formula & symmetry & functional & energy of formation [eV/atom] \\
\hline
PdMoGe$_{2}$ & P2$_{1}$ & PBEsol & -0.28 \\